DFT results

ScRhAu2 [P4/mmm], +3% uniaxial strain along [110] by DFT-r2SCAN => unit-cell edge length a 3.995 Å, cell parameter along the c axis 4.181 Å, density ρ 13.49 g/cm³, mean nearest-neighbor separation 2.767 Å, shortest Au nearest-neighbour distance 2.767 Å, longest Au–X distance (X = first-shell neighbor) 2.891 Å
K5AuO2Te [P4/mmm] by DFT-PBEsol => calculated smallest valence-to-conduction band gap at the same k-point 1.532 eV
CdBeGeS3O [P1, No. 1], biaxial ε∥ = -1%, (010) plane by MACE-MPA-0 (machine-learned potential) => volume 18.8 Å^3/atom
Na2N2C2SO [Pm] by r2SCAN+D3(BJ) => calculated E$_g$ 4.37 eV
Ge4Si3C [Pm], -2.4% biaxial strain in the (100) plane by PET-OMat-S (machine-learned potential) => volume 18.4 Å^3/atom
HfSnO4 [Cmmm], at 2.5 GPa by mBJ => calculated E$_g$ 4.08 eV
tetragonal Sr$_2$In [No. 139] by DFT-PBEsol => incompressibility 20 GPa
tetragonal Ba$_4$CaTe$_5$ [No. 139], (110) biaxial strain, ε$_∥$ = +2.4%, ε$_⊥$ = 0 by rev-vdW-DF2 => calculated E$_g$ 1.45 eV
orthorhombic KNbO$_3$, shear strain of +3.38% between the [001] and [100] directions by GW (G0W0 from r2SCAN) => calculated smallest valence-to-conduction band gap at the same k-point 4.581 eV
rhombohedral Zr$_2$Mo$_3$Al [No. 166] by DFT-PBEsol (remark: doubtful) => mean ρ$_0$ × λ over crystal directions 9.653 10⁻¹⁶ Ω m²
rhombohedral Pb$_5$Se$_4$Te [No. 166], biaxially strained by -2% in the (0001) plane by GFN1-xTB (tight binding) => softest optical mode frequency at q = 0 (negative if unstable) -69.93 cm⁻¹
tetragonal Ti$_2$CuPb [No. 123] by DFT-r2SCAN => softest optical mode frequency at q = 0 (negative if unstable) 98.46 cm⁻¹
wurtzite ZnSe [No. 186], at p = 4 GPa by PET-OMAD-S (machine-learned potential) => VRH shear modulus G 27.68 GPa, aggregate Young's modulus Y (VRH) 74.35 GPa, elastic modulus C$_{11}$ 117.7 GPa, elastic modulus C$_{12}$ 64.15 GPa, elastic modulus C$_{13}$ 51.43 GPa, elastic modulus C$_{33}$ 140.8 GPa [measured: ZnSe (F-43m) at ambient pressure: shear modulus = 29.1 GPa, Young's modulus = 70.3 GPa (polycrystal, CVD)]
L12 MnNi$_3$ [No. 221] by r2SCAN+rVV10 => net magnetization 1.38 μB/atom [measured: saturation moment per atom = 1.1 μB (Cu3Au type, 0 K, ordered state)]
rhombohedral SrMgNH [No. 160] by DFT-HSE06 => density ρ 3.442 g/cm³, mean nearest-neighbor separation 2.374 Å, unit-cell edge length a 3.498 Å, cell parameter along the c axis 17.34 Å, mean Mg-site bond distance (CN = 6) 2.444 Å
orthorhombic In$_2$GaBAs$_4$ [No. 25] by PBEsol+D4 => VRH shear modulus G 36.74 GPa, aggregate Young's modulus Y (VRH) 94.13 GPa, ν$_{VRH}$ 0.281, Vickers hardness H$_V$ from an empirical formula 5.548 GPa, longitudinal sound velocity v$_l$ (polycrystalline) 4.598 km/s, polycrystalline shear wave velocity 2.538 km/s